Ti$_2$CeO$_6$ in P$\bar{3}$1m, #162, (11$\bar{2}$0)-oriented surface, 7.6 Å thick layer
functional: DFT (r2SCAN)
electron affinity: 5.3 eV

HgCdSeTe in Pmc2$_1$, #26, (110)-oriented surface, 7.7 Å thick layer
functional: HISS
remark: doubtful: it includes the strain energy of another functional's geometry
surface energy: 0.2 J/m²

Mn$_3$Ti$_3$SiAs$_2$ in P$\bar{6}$2m, #189, Al incorporated on the As sublattice (Al$_{\mathrm{As}}$), 1-in-6 replacement
functional: DFT (r2SCAN)
remark: doubtful
density of states within about 0.4 eV of the Fermi level: 0.520 states/eV per atom
spin polarisation near the Fermi level: -9.78 %
net spin moment of the cell: 23.43 μB
largest spin moment on one atom: 3.347 μB

Pd$_3$TiCa$_2$Sb$_4$ in C222, #21, P incorporated on the Sb sublattice (P$_{\mathrm{Sb}}$) (site 1 of 3), 1-in-12 replacement
functional: AM05
density of states within about 0.4 eV of the Fermi level: 0.494 states/eV per atom

Mo$_3$TiS$_2$Se$_6$ in P3m1, #156, Ta incorporated on the Mo sublattice (Ta$_{\mathrm{Mo}}$) (site 2 of 3), 1-in-12 replacement
functional: rVV10
density of states within about 0.4 eV of the Fermi level: 0.267 states/eV per atom

Zn$_2$CuPt$_9$ in P4/mmm, #123, Mg incorporated on the Zn sublattice (Mg$_{\mathrm{Zn}}$), 1-in-8 replacement
functional: DFT-PBEsol
density of states within about 0.4 eV of the Fermi level: 0.758 states/eV per atom

In$_7$AgBa$_2$ in P$\bar{4}$m2, #115, neutral missing In atom (v$_{\mathrm{In}}$) (site 1 of 5), cell size N$_{atoms}$ = 30
functional: DFT (r2SCAN)
density of states within about 0.4 eV of the Fermi level: 0.409 states/eV per atom

FeLaCN in P4/nmm, #129, (100)-oriented surface, 9.0 Å thick layer
functional: MS1
calculated band gap: 0.0 eV

In$_2$Y$_4$O in P2$_1$/m, #11, C incorporated on the O sublattice (C$_{\mathrm{O}}$), 1-in-4 replacement
functional: DFT-PBEsol
density of states within about 0.4 eV of the Fermi level: 0.736 states/eV per atom

Sn2GeSi in P21/m, (010) surface, 8.6 Å film, hydrogen-capped
functional: LAK
calculated band gap: 1.5 eV

BeNaP in P$\bar{6}$m2, #187, Au incorporated on the Be sublattice (Au$_{\mathrm{Be}}$), 1-in-12 replacement
functional: DFT (r2SCAN)
calculated widest gap near the Fermi level: 0.850 eV
calculated gap between filled and empty levels: 0.000 eV

SrNiCuGa in R3m, Li substituting for Cu, 1 in 8
functional: hybrid DFT (HSE06)
substitution energy: 0.2 eV

CsCl-type AlIr, Ga incorporated on the Ir sublattice (Ga$_{\mathrm{Ir}}$), 1-in-16 replacement
functional: optB88-vdW
remark: doubtful: it includes the strain energy of another functional's geometry
substitution energy: 2.7 eV

cubic antiperovskite Ca$_3$GeO in Pm$\bar{3}$m, #221, W incorporated on the Ca sublattice (W$_{\mathrm{Ca}}$), 1-in-24 replacement
functional: mBEEF
remark: doubtful: it includes the strain energy of another functional's geometry
substitution energy: 5.9 eV

Al$_2$GaIn$_3$N$_6$ in C2, #5, (100)-oriented surface, 14.9 Å thick layer
functional: hybrid DFT (HSE06)
ionization potential: 5.9 eV

AgMgP in F$\bar{4}$3m, #216, neutral missing Mg atom (v$_{\mathrm{Mg}}$), 24-atom host supercell, chemical potentials taken from the elemental phases
functional: DFT (r2SCAN)
remark: doubtful
defect formation energy: 2.1 eV